DFT results

[ωB97M-V/SMD//B3LYP-D4] aqueous cleavage of the Al-N bond of Al(OH)2(H2O)-NHAl(OH)2(H2O) (a cluster model of AlN) by H2O2 (keeping its O-O bond), microsolvated by 3 extra waters, 1 mol/L etchant, metal binds the entering ligand first (remark: this method missed its lab check; includes the metal's uptake of water; the metal may hold too few waters; forms with a further bridge, which can be much lower, were left out): electronic energy of the reactant complex relative to the isolated reactants = -79.5 kJ mol⁻¹, ΔE_elec of TS1 (Al-O formation) vs. separated reactants = -60.0 kJ mol⁻¹, ΔE_elec(separated reactants → IM1, bond unbroken, new metal-bound group other than H2O) = -74.6 kJ mol⁻¹, electronic energy ΔE of the second TS (transfer of 2 H) measured from the separated reactants = -54.2 kJ mol⁻¹, electronic energy change from separated reactants to the second intermediate, in which the metal has gained a ligand other than water and the bond is still intact = -73.0 kJ mol⁻¹, ΔEel(TS3, Al–N cleavage + H transfer) vs. separated reactants = -13.7 kJ mol⁻¹
[ωB97M-V/SMD//B3LYP-D4] OH⁻ attack on SiH2(SiH3)–F (molecular model of silicon after a halogen etch) in water with rupture of the Si–F bond, 3 added explicit waters, c(etchant) = 1 mol/L, along the associative path (remark: this method missed its lab check): electronic energy of the reactant complex relative to the isolated reactants = -18.7 kJ mol⁻¹, electronic energy of the adduct intermediate relative to the separated reactants = -93.5 kJ mol⁻¹, electronic energy of TS2 (Si-F bond cleavage) relative to the separated reactants = -81.2 kJ mol⁻¹, electronic energy of the post-reaction complex with respect to the separated reactants = -96.3 kJ mol⁻¹
[ωB97M-V/SMD//B3LYP-D4] Si–Cl cleavage through HF-assisted water attack on SiH3-Cl in aqueous solution, 3 added explicit waters, c(etchant) = 1 mol/L, along the associative path (remark: this method missed its lab check): electronic energy of the reactant complex relative to the isolated reactants = -20.5 kJ mol⁻¹, electronic energy of the adduct intermediate relative to the separated reactants = -29.9 kJ mol⁻¹, second-transition-state electronic energy ΔE measured from the isolated reactants (Si–Cl bond scission accompanied by 4 H transfers) = -12.0 kJ mol⁻¹, electronic energy of the post-reaction complex with respect to the separated reactants = -46.8 kJ mol⁻¹
[ωB97M-V/SMD//B3LYP-D4] Si–O bond cleavage by aqueous F⁻ in the low-k organosilicate cluster model Si(CH3)(OH)2-OSi(OH)3, 3 added explicit waters, c(etchant) = 1 mol/L, along the associative path (remark: this method missed its lab check): electronic energy of the reactant complex relative to the isolated reactants = -84.6 kJ mol⁻¹, ΔE_elec of TS1 (Si-F formation) vs. separated reactants = -40.9 kJ mol⁻¹, electronic energy of the adduct intermediate relative to the separated reactants = -55.5 kJ mol⁻¹, electronic energy of TS2 (Si-O bond cleavage) relative to the separated reactants = -25.0 kJ mol⁻¹, electronic energy of the post-reaction complex with respect to the separated reactants = -46.4 kJ mol⁻¹
[ωB97M-V/SMD//B3LYP-D4] Ti–O bond cleavage in Ti(OH)3-OTi(OH)3 (a cluster model of TiO2) by H3PO4 in aqueous solution, microsolvated by 3 extra waters, 1 mol/L etchant, metal binds the entering ligand first (remark: this method missed its lab check; includes the metal's uptake of water; the metal may hold too few waters; forms with a further bridge, which can be much lower, were left out): electronic energy of the reactant complex relative to the isolated reactants = -74.9 kJ mol⁻¹, ΔE_elec of TS1 (Ti-O formation) vs. separated reactants = -64.4 kJ mol⁻¹, ΔE_elec(separated reactants → IM1, bond unbroken, new metal-bound group other than H2O) = -113.0 kJ mol⁻¹, relative electronic energy of TS2 (Ti–O bond forming, separated reactants = 0) = -105.3 kJ mol⁻¹, electronic energy change from separated reactants to the second intermediate, in which the metal has gained a ligand other than water and the bond is still intact = -130.8 kJ mol⁻¹, relative electronic energy of TS3 (H transfer, separated reactants set to zero) = -69.4 kJ mol⁻¹
[ωB97M-V/SMD//B3LYP-D4] aqueous cleavage of the Si-O bond of SiF3-OPO(OH)2 (a cluster model of phosphosilicate glass) by F⁻, 3 added explicit waters, c(etchant) = 1 mol/L, along the associative path (remark: this method missed its lab check): electronic energy of the reactant complex relative to the isolated reactants = -96.9 kJ mol⁻¹, electronic energy ΔE of the first intermediate (an adduct) with the separated reactants as zero = -128.7 kJ mol⁻¹, Eel(TS2, H transfer) − Eel(separated reactants) = -100.7 kJ mol⁻¹, electronic energy of the adduct intermediate IM2 with respect to the separated reactants = -137.5 kJ mol⁻¹, electronic energy of the third transition state relative to the separated reactants (Si-F forms and H transfer) = -122.4 kJ/mol, electronic energy ΔE of the third reaction intermediate (adduct) measured from the separated reactants = -156.4 kJ mol⁻¹
[ωB97M-V/SMD//B3LYP-D4] Ge–Si bond cleavage in Ge(SiH3)(OH)2-SiH3 (a cluster model of SiGe) by NH3 in aqueous solution, 3 additional explicit water molecules, 1 M etchant, direct pathway without adduct formation (remark: this method missed its lab check): electronic energy of the reactant complex relative to the isolated reactants = -43.2 kJ mol⁻¹, ΔEel(INT, bond cleaved, new group on the central atom) vs. separated reactants = 73.9 kJ mol⁻¹, Eel(TS2, H transfer) − Eel(separated reactants) = 87.9 kJ mol⁻¹, electronic energy of the post-reaction complex with respect to the separated reactants = -38.8 kJ mol⁻¹
[ωB97M-V/SMD//B3LYP-D4] aqueous cleavage of the In-O bond of In(OH)2(H2O)-OSn(OH)3 (a cluster model of an oxide of In, Ga, Zn or Sn, such as IGZO or ITO) by water, hydrolyzed in pure water, 3 more waters included explicitly (remark: this method missed its lab check; includes the metal's uptake of water; the metal may hold too few waters; forms with a further bridge, which can be much lower, were left out): electronic energy of the reactant complex relative to the isolated reactants = -143.6 kJ mol⁻¹, ZPE-uncorrected electronic energy of the In–O scission saddle point relative to the separated-reactant limit = -119.6 kJ mol⁻¹, electronic energy of the post-reaction complex with respect to the separated reactants = -120.4 kJ mol⁻¹
[ωB97M-V/SMD//B3LYP-D4] Si–H bond scission by HF(aq) in the Si(SiH3)F2–H cluster model of Si, 3 added explicit waters, c(etchant) = 1 mol/L, along the associative path (remark: this method missed its lab check): electronic energy of the reactant complex relative to the isolated reactants = -26.3 kJ mol⁻¹, TS1 electronic energy relative to infinitely separated reactants (Si-F bond forming, H transferring) = -22.0 kJ mol⁻¹, electronic energy of the adduct intermediate relative to the separated reactants = -45.2 kJ mol⁻¹, electronic energy of the second transition state (Si–H bond breaking with hydrogen transfer) with respect to the isolated reactants = 10.1 kJ mol⁻¹, electronic energy of the post-reaction complex with respect to the separated reactants = -110.1 kJ mol⁻¹
[ωB97M-V/SMD//B3LYP-D4] the aqueous cleavage of the Al-O bond of Al(OH)F(H2O)-OAl(OH)2(H2O) (a cluster model of Al2O3) by HF, 3 further explicit waters, etchant at 1 mol/L, a path on which the metal first binds the new group (remark: this method missed its lab check; includes the metal's uptake of water; the metal may hold too few waters; forms with a further bridge, which can be much lower, were left out): electronic energy of the reactant complex relative to the isolated reactants = -123.1 kJ mol⁻¹, TS1 electronic energy relative to infinitely separated reactants (Al-F bond forming, H transferring) = -47.4 kJ mol⁻¹, electronic energy change from separated reactants to the intermediate in which the metal has gained a ligand other than water and the bond is still intact = -150.1 kJ mol⁻¹, electronic energy of TS2 (Al-O bond cleavage) relative to the separated reactants = -103.3 kJ mol⁻¹, electronic energy of the post-reaction complex with respect to the separated reactants = -132.5 kJ mol⁻¹
[ωB97M-V/SMD//B3LYP-D4] aqueous reaction Si(OH)F2-NHSiH3 + F⁻ (Si–N cleavage, SiN_x cluster model), 3 added explicit waters, c(etchant) = 1 mol/L, along the associative path (remark: this method missed its lab check): electronic energy of the reactant complex relative to the isolated reactants = -57.7 kJ mol⁻¹, electronic energy of the first saddle point (Si–O bond making with 2 H transfers) relative to the separated-reactant asymptote = -33.9 kJ mol⁻¹, electronic energy ΔE of the first intermediate (an adduct) with the separated reactants as zero = -62.7 kJ mol⁻¹, electronic energy ΔE of the second TS (transfer of 2 H) measured from the separated reactants = -34.1 kJ mol⁻¹, electronic energy of the adduct intermediate IM2 with respect to the separated reactants = -80.8 kJ mol⁻¹, electronic energy of TS3 (Si–F bond formation) relative to separated reactants = -42.4 kJ mol⁻¹
[ωB97M-V/SMD//B3LYP-D4] Si(SiH3)3-H + F⁻ (aqueous Si-H cleavage, Si cluster model), 3 additional explicit water molecules, 1 M etchant, direct pathway without adduct formation (remark: this method missed its lab check): electronic energy of the reactant complex relative to the isolated reactants = -32.9 kJ mol⁻¹, electronic energy of the transition state relative to the separated reactants (Si-F forms, Si-H breaks and H transfer) = 83.6 kJ/mol, electronic energy of the post-reaction complex with respect to the separated reactants = -39.3 kJ mol⁻¹
[ωB97M-V/SMD//B3LYP-D4] Si–Ge oxidation reaction between HO2⁻ and the Si(GeH3)2(OH)–GeH3 molecular cluster model of SiGe in aqueous solution, stepwise oxidation mechanism, 3 additional explicit waters, etchant concentration 1 mol/L (remark: this method missed its lab check): electronic energy of the reactant complex relative to the isolated reactants = -74.5 kJ mol⁻¹, ΔE_elec of TS1 (Si-O formation) vs. separated reactants = -43.6 kJ mol⁻¹, electronic energy of the adduct intermediate relative to the separated reactants = -64.4 kJ mol⁻¹, electronic energy of the second transition state relative to the separated reactants (Ge-O forms, Si-Ge breaks, O-O breaks and H transfer) = -44.8 kJ/mol, electronic energy of the post-reaction complex with respect to the separated reactants = -515.6 kJ mol⁻¹
[ωB97M-V/SMD//B3LYP-D4] In-Sb hydrolysis step in acidic wet etching of InSb (modeled by the InCl2(H2O)-SbH2 cluster) with aqueous H3O⁺, 3 additional explicit water molecules, 1 M etchant, hydrolysis (remark: this method missed its lab check; includes the metal's uptake of water; the metal may hold too few waters): electronic energy of the reactant complex relative to the isolated reactants = -48.9 kJ mol⁻¹, electronic energy of the first transition state relative to the separated reactants (2 H transfers) = 49.3 kJ/mol, electronic energy of the intermediate relative to the separated reactants (with the bond whole and no new group other than water on the metal) = -23.4 kJ/mol, electronic energy of the post-reaction complex with respect to the separated reactants = -30.1 kJ mol⁻¹
[ωB97M-V/SMD//B3LYP-D4] aqueous Si etch reaction in which water assisted by NH2(CH2)2NH2 splits the Si-Si bond of the model cluster SiH(SiH3)2-SiH3, 3 added explicit waters, c(etchant) = 1 mol/L, along the associative path (remark: this method missed its lab check): electronic energy of the reactant complex relative to the isolated reactants = -29.5 kJ mol⁻¹, ΔE_elec of TS1 (Si-O formation) vs. separated reactants = 10.1 kJ mol⁻¹, electronic energy ΔE of the first intermediate (an adduct) with the separated reactants as zero = -2.7 kJ mol⁻¹, electronic energy of the second transition state relative to the separated reactants (Si-Si breaks and H transfer) = 26.3 kJ/mol, electronic energy of the bond-cleaved second intermediate (new substituent at the center) measured from the reactants at infinite separation = 16.8 kJ mol⁻¹, relative electronic energy of TS3 (H transfer, separated reactants set to zero) = 36.0 kJ mol⁻¹
[ωB97M-V/SMD//B3LYP-D4] Ga-O hydrolysis step in acidic wet etching of Ga2O3 (modeled by the Ga(OH)F(H2O)-OGa(OH)2(H2O) cluster) with aqueous H3O⁺, 3 additional explicit water molecules, 1 M etchant, hydrolysis (remark: this method missed its lab check; includes the metal's uptake of water; the metal may hold too few waters; forms with a further bridge, which can be much lower, were left out): electronic energy of the reactant complex relative to the isolated reactants = -103.1 kJ mol⁻¹, ZPE-uncorrected electronic energy of the Ga–O scission saddle point relative to the separated-reactant limit = -59.1 kJ mol⁻¹, electronic energy of the post-reaction complex with respect to the separated reactants = -83.7 kJ mol⁻¹